{"compound": "TeSe", "space_group": "C2", "method": "PBE+D3", "max. Γ phonon freq. (computed cell) [cm-1]": 177.2}
{"compound": "RbSbO3", "space_group": "Pm-3m", "method": "r²SCAN", "max. Γ phonon freq. (computed cell) [cm-1]": 768.3}
{"compound": "TiNbCaSrO6", "space_group": "Pmmm", "method": "SevenNet-l3i5 (machine-learned potential)", "max. Γ phonon freq. (computed cell) [cm-1]": 712.8}
{"compound": "ordered PtSe1.5S0.5", "system": "free-standing 2D crystal", "method": "GFN1-xTB (tight binding)", "max. Γ phonon freq. (computed cell) [cm-1]": 284.0}
{"compound": "Ag4Pb2HfSnSe8", "space_group": "C2", "method": "SevenNet-l3i5 (machine-learned potential)", "max. Γ phonon freq. (computed cell) [cm-1]": 197.5, "ΔH_mix relative to Ag2PbSnSe4 (I-4) and Ag2PbHfSe4 (I-4) [meV/atom]": -4.412}
{"compound": "ordered Al0.5Ga0.5P", "space_group": "P-4m2", "method": "DFT-LDA", "max. Γ phonon freq. (computed cell) [cm-1]": 447.2}
{"compound": "NaLiS", "space_group": "F-43m", "method": "GGA-PBE", "max. Γ phonon freq. (computed cell) [cm-1]": 353.8}
{"compound": "In2SbAs", "space_group": "P-4m2", "method": "DFT-LDA", "max. Γ phonon freq. (computed cell) [cm-1]": 205.0, "ΔH_mix relative to InAs (F-43m) and InSb (F-43m) [meV/atom]": 21.30}
{"compound": "pyrochlore-type In2Si2O7", "method": "GGA-PBE", "max. Γ phonon freq. (computed cell) [cm-1]": 793.8}
{"compound": "ordered GeSe0.5S0.5", "system": "free-standing 2D crystal", "method": "SevenNet-l3i5 (machine-learned potential)", "max. Γ phonon freq. (computed cell) [cm-1]": 265.1, "ΔE_mix vs. isostructural 2D GeSe and 2D GeS [meV/atom]": 0.868}
{"compound": "GaAlIn2N4", "space_group": "Pm", "method": "GFN1-xTB (tight binding)", "max. Γ phonon freq. (computed cell) [cm-1]": 496.0}
{"compound": "InGa2Al3As2P4", "space_group": "P1", "method": "GFN1-xTB (tight binding)", "max. Γ phonon freq. (computed cell) [cm-1]": 395.7, "ΔH_mix relative to InGa2Al3P6 (Cm) and InGa2Al3As6 (Cm) [meV/atom]": -22.08}